Relaxed structures from a DFT study of SiMe3Cl adsorbed on β-Si3N4(0001) with 6.0 Si-H and 6.0 NH per nm²

They can include metastable forms and reference structures, such as a clean host or a free molecule. Learned potentials proposed many of the starting structures, and made any amorphous part.

A slab (C3ClH45N60Si46), relaxed in r2SCAN+rVV10 with the first 60 atoms held:
155
Lattice="13.1581 0 0 -6.5791 11.3953 0 0 0 29" pbc="T T F"
H 10.907 0.976 5
H 6.859 1.361 5
H 1.971 1.461 5
H 4.328 4.775 5
H 0.28 5.159 5
H 8.55 5.26 5
H -2.251 8.573 5
H 6.859 8.957 5
H 1.971 9.058 5
H 4.546 1.866 5.36
H -0.657 2.727 5.36
H 9.268 3.005 5.359
H -2.033 5.664 5.36
H 5.922 6.525 5.36
H 2.689 6.803 5.359
H 4.546 9.463 5.36
H -0.657 10.323 5.36
H -3.89 10.602 5.359
N 8.772 0 6.197
Si 10.487 0.212 6.197
Si 7.731 1.379 6.197
Si 1.52 2.207 6.197
N -0.203 2.392 6.197
N 4.609 2.426 6.197
N 8.752 2.779 6.197
N 2.193 3.798 6.197
Si 3.908 4.011 6.197
Si 1.152 5.177 6.197
Si 8.099 6.006 6.197
N -1.97 6.225 6.197
N 6.376 6.191 6.197
N 2.173 6.577 6.197
N -4.386 7.597 6.197
Si -2.672 7.809 6.197
Si 7.731 8.975 6.197
Si 1.52 9.804 6.197
N -0.203 9.989 6.197
N 4.609 10.023 6.197
N -4.406 10.375 6.197
N 4.386 0 7.649
N 10.985 1.02 7.649
N 1.97 1.372 7.649
N 6.782 1.406 7.649
Si 5.059 1.591 7.649
Si -1.152 2.42 7.649
Si 9.251 3.586 7.649
N -2.193 3.799 7.649
N 4.406 4.818 7.649
N 0.203 5.205 7.649
N 8.549 5.171 7.649
Si -1.52 5.389 7.649
Si 5.427 6.218 7.649
Si 2.672 7.384 7.649
N 4.386 7.597 7.649
N -2.173 8.617 7.649
N 1.97 8.969 7.649
N 6.782 9.003 7.649
Si 5.059 9.188 7.649
Si -1.152 10.017 7.649
Si -3.908 11.183 7.649
N 8.772 0 9.113
Si 10.489 0.201 9.094
Si 7.74 1.387 9.093
Si 1.509 2.212 9.095
N -0.219 2.393 9.104
N 4.616 2.413 9.104
N 8.76 2.791 9.102
N 2.192 3.799 9.112
Si 3.909 3.999 9.094
Si 1.159 5.184 9.095
Si 8.088 6.01 9.093
N -1.963 6.211 9.104
N 6.36 6.191 9.103
N 2.181 6.59 9.104
N -4.385 7.597 9.111
Si -2.668 7.797 9.095
Si 7.74 8.982 9.094
Si 1.509 9.808 9.094
N -0.218 9.991 9.104
N 4.615 10.009 9.103
N -4.398 10.389 9.104
N 10.965 1.019 10.532
N 1.981 1.392 10.535
N 6.794 1.392 10.535
N 4.385 4.817 10.534
N 0.211 5.186 10.534
N 8.558 5.187 10.53
N -2.192 8.616 10.536
N 1.983 8.987 10.534
N 6.792 8.983 10.533
Si 5.077 1.591 10.569
Si -1.161 2.406 10.569
Si 9.242 3.602 10.567
Si -1.505 5.388 10.57
Si 5.419 6.201 10.568
Si 2.663 7.398 10.568
Si 5.077 9.183 10.565
Si -1.161 10.002 10.569
Si -3.917 11.2 10.569
N 4.386 0.001 10.685
N 10.963 3.797 10.678
N 4.386 7.594 10.681
N 4.604 10.081 11.95
Si 10.484 0.249 12.005
Si 7.708 1.351 12.003
Si 1.554 2.198 12.009
N -0.15 2.366 11.956
N 4.608 2.492 11.956
N 8.705 2.744 11.957
Si 3.893 4.051 12.008
Si 1.118 5.147 12.011
Si 8.142 5.996 12.004
N 6.435 6.16 11.952
N -1.982 6.282 11.956
N 2.119 6.539 11.952
Si -2.682 7.845 12.009
Si 7.702 8.946 12.005
Si 1.563 9.794 12.007
N -0.142 9.964 11.952
N -4.462 10.341 11.953
N 8.777 0.001 12.164
N 2.191 3.798 12.159
N -4.386 7.599 12.157
H 4.529 1.927 12.791
H -0.613 2.678 12.802
H 9.287 2.932 12.767
H -2.074 5.711 12.789
H 5.981 6.491 12.794
H 2.626 6.773 12.796
H 4.555 9.526 12.794
H -0.599 10.283 12.796
H -3.95 10.57 12.795
H 10.961 1.028 13.165
H 2.004 1.397 13.171
H 6.791 1.358 13.169
H 4.364 4.839 13.171
H 0.204 5.164 13.173
H 8.595 5.199 13.159
H -2.212 8.636 13.17
H 2.007 8.996 13.173
H 6.785 8.959 13.169
H 7.408 3.493 14.485
H 8.987 0.799 14.78
Cl 10.781 3.717 14.759
C 7.668 3.709 15.523
H 7.696 4.793 15.644
C 9.273 1.093 15.792
H 10.256 0.667 16
Si 9.282 2.936 16.015
H 6.869 3.316 16.159
H 8.555 0.647 16.486
C 9.778 3.412 17.742
H 9.843 4.495 17.848
H 10.749 2.987 18.002
H 9.043 3.044 18.462

A slab (C3ClH45N60Si46), relaxed in r2SCAN+rVV10 with the first 60 atoms held:
155
Lattice="13.1581 0 0 -6.5791 11.3953 0 0 0 29" pbc="T T F"
H 10.907 0.976 5
H 6.859 1.361 5
H 1.971 1.461 5
H 4.328 4.775 5
H 0.28 5.159 5
H 8.55 5.26 5
H -2.251 8.573 5
H 6.859 8.957 5
H 1.971 9.058 5
H 4.546 1.866 5.36
H -0.657 2.727 5.36
H 9.268 3.005 5.359
H -2.033 5.664 5.36
H 5.922 6.525 5.36
H 2.689 6.803 5.359
H 4.546 9.463 5.36
H -0.657 10.323 5.36
H -3.89 10.602 5.359
N 8.772 0 6.197
Si 10.487 0.212 6.197
Si 7.731 1.379 6.197
Si 1.52 2.207 6.197
N -0.203 2.392 6.197
N 4.609 2.426 6.197
N 8.752 2.779 6.197
N 2.193 3.798 6.197
Si 3.908 4.011 6.197
Si 1.152 5.177 6.197
Si 8.099 6.006 6.197
N -1.97 6.225 6.197
N 6.376 6.191 6.197
N 2.173 6.577 6.197
N -4.386 7.597 6.197
Si -2.672 7.809 6.197
Si 7.731 8.975 6.197
Si 1.52 9.804 6.197
N -0.203 9.989 6.197
N 4.609 10.023 6.197
N -4.406 10.375 6.197
N 4.386 0 7.649
N 10.985 1.02 7.649
N 1.97 1.372 7.649
N 6.782 1.406 7.649
Si 5.059 1.591 7.649
Si -1.152 2.42 7.649
Si 9.251 3.586 7.649
N -2.193 3.799 7.649
N 4.406 4.818 7.649
N 0.203 5.205 7.649
N 8.549 5.171 7.649
Si -1.52 5.389 7.649
Si 5.427 6.218 7.649
Si 2.672 7.384 7.649
N 4.386 7.597 7.649
N -2.173 8.617 7.649
N 1.97 8.969 7.649
N 6.782 9.003 7.649
Si 5.059 9.188 7.649
Si -1.152 10.017 7.649
Si -3.908 11.183 7.649
N 8.772 -0.001 9.113
Si 10.489 0.201 9.094
Si 7.74 1.386 9.09
Si 1.509 2.211 9.095
N -0.219 2.392 9.104
N 4.616 2.413 9.102
N 8.761 2.791 9.102
N 2.193 3.799 9.112
Si 3.909 3.999 9.094
Si 1.16 5.184 9.094
Si 8.088 6.011 9.094
N -1.963 6.211 9.104
N 6.36 6.191 9.104
N 2.182 6.59 9.104
N -4.386 7.597 9.111
Si -2.669 7.799 9.095
Si 7.74 8.983 9.095
Si 1.508 9.807 9.095
N -0.219 9.989 9.104
N 4.616 10.009 9.105
N -4.399 10.389 9.104
N 10.963 1.02 10.534
N 1.98 1.39 10.534
N 6.791 1.39 10.525
N 4.387 4.816 10.535
N 0.213 5.185 10.534
N 8.559 5.188 10.533
N -2.193 8.618 10.534
N 1.979 8.987 10.536
N 6.793 8.984 10.535
Si 5.075 1.591 10.569
Si -1.162 2.405 10.567
Si 9.242 3.603 10.566
Si -1.503 5.389 10.568
Si 5.418 6.201 10.569
Si 2.663 7.4 10.569
Si 5.078 9.186 10.569
Si -1.161 10.004 10.57
Si -3.915 11.198 10.569
N 4.385 0.002 10.678
N -2.194 3.798 10.682
N 4.386 7.596 10.685
Si 10.477 0.251 12.007
Si 7.702 1.346 11.993
Si 1.558 2.194 12.01
N -0.148 2.365 11.952
N 4.605 2.486 11.959
N 8.698 2.742 11.95
Si 3.896 4.046 12.007
Si 1.123 5.144 12.007
Si 8.141 5.997 12.007
N 6.435 6.158 11.954
N -1.976 6.288 11.951
N 2.119 6.539 11.953
Si -2.68 7.852 12.01
Si 7.705 8.948 12.009
Si 1.553 9.793 12.01
N -0.149 9.97 11.956
N 4.606 10.087 11.954
N -4.456 10.34 11.955
N 8.773 -0.001 12.164
N 2.193 3.796 12.162
N -4.385 7.597 12.159
H 4.49 1.899 12.779
H -0.604 2.69 12.795
H 9.228 2.953 12.786
H -2.021 5.734 12.796
H 5.981 6.495 12.794
H 2.635 6.765 12.793
H 4.55 9.529 12.795
H -0.605 10.318 12.792
H -3.946 10.576 12.798
H 6.777 1.359 13.14
H 10.944 1.038 13.172
H 1.998 1.394 13.172
H 4.362 4.844 13.165
H 0.206 5.159 13.17
H 8.586 5.194 13.17
H -2.208 8.632 13.173
H 2.002 8.995 13.174
H 6.786 8.959 13.171
H 6.152 3.047 14.488
Cl 4.525 0.062 14.718
H 7.865 0.375 14.99
C 5.743 2.92 15.492
H 4.727 3.321 15.495
C 7.433 0.357 15.992
Si 5.752 1.146 16.041
H 6.342 3.523 16.181
H 0.8 10.711 16.318
H 8.115 0.885 16.665
C 4.97 0.962 17.717
H 3.958 1.371 17.726
H -1.665 11.309 18.015
H 5.557 1.496 18.469

A slab (C3ClH45N60Si46), relaxed in r2SCAN+rVV10 with the first 60 atoms held:
155
Lattice="13.1581 0 0 -6.5791 11.3953 0 0 0 29" pbc="T T F"
H 10.907 0.976 5
H 6.859 1.361 5
H 1.971 1.461 5
H 4.328 4.775 5
H 0.28 5.159 5
H 8.55 5.26 5
H -2.251 8.573 5
H 6.859 8.957 5
H 1.971 9.058 5
H 4.546 1.866 5.36
H -0.657 2.727 5.36
H 9.268 3.005 5.359
H -2.033 5.664 5.36
H 5.922 6.525 5.36
H 2.689 6.803 5.359
H 4.546 9.463 5.36
H -0.657 10.323 5.36
H -3.89 10.602 5.359
N 8.772 0 6.197
Si 10.487 0.212 6.197
Si 7.731 1.379 6.197
Si 1.52 2.207 6.197
N -0.203 2.392 6.197
N 4.609 2.426 6.197
N 8.752 2.779 6.197
N 2.193 3.798 6.197
Si 3.908 4.011 6.197
Si 1.152 5.177 6.197
Si 8.099 6.006 6.197
N -1.97 6.225 6.197
N 6.376 6.191 6.197
N 2.173 6.577 6.197
N -4.386 7.597 6.197
Si -2.672 7.809 6.197
Si 7.731 8.975 6.197
Si 1.52 9.804 6.197
N -0.203 9.989 6.197
N 4.609 10.023 6.197
N -4.406 10.375 6.197
N 4.386 0 7.649
N 10.985 1.02 7.649
N 1.97 1.372 7.649
N 6.782 1.406 7.649
Si 5.059 1.591 7.649
Si -1.152 2.42 7.649
Si 9.251 3.586 7.649
N -2.193 3.799 7.649
N 4.406 4.818 7.649
N 0.203 5.205 7.649
N 8.549 5.171 7.649
Si -1.52 5.389 7.649
Si 5.427 6.218 7.649
Si 2.672 7.384 7.649
N 4.386 7.597 7.649
N -2.173 8.617 7.649
N 1.97 8.969 7.649
N 6.782 9.003 7.649
Si 5.059 9.188 7.649
Si -1.152 10.017 7.649
Si -3.908 11.183 7.649
N 8.772 -0.001 9.113
Si 10.489 0.2 9.094
Si 7.74 1.386 9.09
Si 1.509 2.211 9.095
N -0.219 2.392 9.104
N 4.616 2.413 9.102
N 8.761 2.791 9.102
N 2.193 3.799 9.112
Si 3.909 3.999 9.094
Si 1.16 5.184 9.094
Si 8.088 6.011 9.094
N -1.963 6.211 9.104
N 6.36 6.191 9.104
N 2.182 6.59 9.104
N -4.386 7.597 9.111
Si -2.669 7.799 9.095
Si 7.74 8.983 9.095
Si 1.508 9.807 9.095
N -0.219 9.989 9.104
N 4.616 10.009 9.105
N -4.399 10.389 9.104
N 10.963 1.02 10.535
N 1.98 1.39 10.534
N 6.791 1.39 10.526
N 4.387 4.815 10.535
N 0.213 5.185 10.534
N 8.559 5.188 10.533
N -2.194 8.618 10.534
N 1.98 8.987 10.536
N 6.793 8.984 10.535
Si 5.075 1.591 10.568
Si -1.162 2.405 10.567
Si 9.242 3.602 10.566
Si -1.503 5.389 10.568
Si 5.418 6.201 10.569
Si 2.663 7.4 10.569
Si 5.078 9.186 10.569
Si -1.162 10.004 10.57
Si -3.915 11.198 10.569
N 4.385 0.001 10.677
N 10.964 3.798 10.682
N 4.386 7.595 10.685
Si 10.476 0.251 12.007
Si 7.702 1.346 11.993
Si 1.558 2.194 12.01
N -0.148 2.365 11.952
N 4.604 2.485 11.958
N 8.698 2.742 11.951
Si 3.896 4.045 12.008
Si 1.123 5.144 12.007
Si 8.141 5.996 12.007
N 6.434 6.159 11.955
N -1.976 6.288 11.951
N 2.119 6.539 11.953
Si -2.681 7.851 12.01
Si 7.704 8.948 12.009
Si 1.553 9.793 12.01
N -0.149 9.97 11.956
N 4.606 10.087 11.954
N -4.457 10.34 11.955
N 8.772 -0.001 12.165
N 2.193 3.796 12.162
N -4.386 7.597 12.159
H 4.486 1.897 12.777
H -0.604 2.689 12.795
H 9.227 2.955 12.786
H -2.02 5.734 12.796
H 5.981 6.496 12.794
H 2.635 6.765 12.793
H 4.55 9.528 12.795
H -0.606 10.315 12.793
H -3.949 10.578 12.798
H 6.778 1.358 13.141
H 10.944 1.038 13.172
H 1.998 1.394 13.172
H 4.363 4.842 13.166
H 0.206 5.159 13.17
H 8.587 5.194 13.17
H -2.207 8.63 13.173
H 2.002 8.994 13.174
H 6.786 8.959 13.171
H 6.144 3.014 14.522
Cl 4.492 0.042 14.698
H 7.829 0.329 14.988
C 5.724 2.877 15.52
H 4.709 3.282 15.517
C 7.394 0.296 15.989
Si 5.718 1.096 16.045
H 6.318 3.469 16.222
H 0.754 10.645 16.297
H 8.078 0.807 16.672
C 4.926 0.888 17.713
H 3.917 1.306 17.723
H -1.72 11.23 17.99
H 5.512 1.403 18.479

A slab (C3ClH45N60Si46), relaxed in r2SCAN+rVV10 with the first 60 atoms held:
155
Lattice="13.1581 0 0 -6.5791 11.3953 0 0 0 29" pbc="T T F"
H 10.907 0.976 5
H 6.859 1.361 5
H 1.971 1.461 5
H 4.328 4.775 5
H 0.28 5.159 5
H 8.55 5.26 5
H -2.251 8.573 5
H 6.859 8.957 5
H 1.971 9.058 5
H 4.546 1.866 5.36
H -0.657 2.727 5.36
H 9.268 3.005 5.359
H -2.033 5.664 5.36
H 5.922 6.525 5.36
H 2.689 6.803 5.359
H 4.546 9.463 5.36
H -0.657 10.323 5.36
H -3.89 10.602 5.359
N 8.772 0 6.197
Si 10.487 0.212 6.197
Si 7.731 1.379 6.197
Si 1.52 2.207 6.197
N -0.203 2.392 6.197
N 4.609 2.426 6.197
N 8.752 2.779 6.197
N 2.193 3.798 6.197
Si 3.908 4.011 6.197
Si 1.152 5.177 6.197
Si 8.099 6.006 6.197
N -1.97 6.225 6.197
N 6.376 6.191 6.197
N 2.173 6.577 6.197
N -4.386 7.597 6.197
Si -2.672 7.809 6.197
Si 7.731 8.975 6.197
Si 1.52 9.804 6.197
N -0.203 9.989 6.197
N 4.609 10.023 6.197
N -4.406 10.375 6.197
N 4.386 0 7.649
N 10.985 1.02 7.649
N 1.97 1.372 7.649
N 6.782 1.406 7.649
Si 5.059 1.591 7.649
Si -1.152 2.42 7.649
Si 9.251 3.586 7.649
N -2.193 3.799 7.649
N 4.406 4.818 7.649
N 0.203 5.205 7.649
N 8.549 5.171 7.649
Si -1.52 5.389 7.649
Si 5.427 6.218 7.649
Si 2.672 7.384 7.649
N 4.386 7.597 7.649
N -2.173 8.617 7.649
N 1.97 8.969 7.649
N 6.782 9.003 7.649
Si 5.059 9.188 7.649
Si -1.152 10.017 7.649
Si -3.908 11.183 7.649
N 8.772 0 9.111
Si 10.488 0.201 9.094
Si 7.739 1.386 9.095
Si 1.509 2.212 9.09
N -0.219 2.394 9.102
N 4.616 2.413 9.104
N 8.761 2.791 9.104
N 2.193 3.799 9.113
Si 3.911 3.999 9.095
Si 1.161 5.185 9.094
Si 8.088 6.01 9.094
N -1.963 6.211 9.104
N 6.36 6.191 9.104
N 2.182 6.59 9.104
N -4.386 7.597 9.112
Si -2.67 7.799 9.095
Si 7.74 8.984 9.095
Si 1.509 9.808 9.095
N -0.218 9.989 9.104
N 4.617 10.01 9.104
N -4.398 10.388 9.103
N 10.964 1.02 10.533
N 1.979 1.388 10.525
N 6.792 1.389 10.534
N 4.386 4.818 10.536
N 0.214 5.186 10.534
N 8.561 5.189 10.534
N -2.194 8.617 10.534
N 1.981 8.988 10.535
N 6.795 8.989 10.537
Si 5.076 1.589 10.57
Si -1.162 2.405 10.566
Si 9.242 3.602 10.568
Si -1.502 5.388 10.567
Si 5.418 6.203 10.569
Si 2.664 7.402 10.569
Si 5.079 9.189 10.57
Si -1.161 10.002 10.569
Si -3.915 11.197 10.569
N 4.386 -0.001 10.677
N -2.192 3.798 10.681
N 4.387 7.598 10.685
Si 10.473 0.254 12.007
Si 7.699 1.35 12.01
Si 1.561 2.198 11.993
N -0.145 2.364 11.95
N 4.599 2.483 11.956
N 8.701 2.742 11.951
Si 3.901 4.045 12.009
Si 1.124 5.149 12.007
Si 8.142 5.998 12.007
N 6.435 6.163 11.953
N -1.975 6.286 11.952
N 2.12 6.542 11.954
Si -2.679 7.85 12.01
Si 7.707 8.951 12.009
Si 1.557 9.796 12.009
N -0.147 9.963 11.954
N 4.607 10.09 11.955
N -4.454 10.344 11.959
N 8.772 0.001 12.159
N 2.193 3.799 12.164
N -4.384 7.599 12.162
H 4.53 1.914 12.792
H -0.594 2.717 12.786
H 9.203 2.981 12.796
H -2.028 5.73 12.794
H 5.982 6.499 12.793
H 2.63 6.774 12.795
H 4.541 9.529 12.794
H -0.606 10.288 12.797
H -3.891 10.54 12.78
H 2.011 1.39 13.14
H 10.946 1.041 13.17
H 6.788 1.371 13.172
H 4.367 4.833 13.174
H 0.208 5.161 13.172
H 8.587 5.197 13.17
H -2.205 8.629 13.172
H 2.006 8.995 13.171
H 6.787 8.959 13.171
H 0.927 0.109 14.643
Cl 4.306 0.055 14.677
H 2.478 2.902 14.882
H -5.188 10.194 15.733
C -5.305 11.277 15.652
C 2.795 2.591 15.879
Si 2.87 0.743 16.052
H 3.773 3.034 16.077
H 0.495 0.187 16.357
H 2.087 3.006 16.603
C 3.504 0.251 17.729
H -2.952 10.565 17.801
H 4.47 0.716 17.935
H 2.804 0.565 18.507
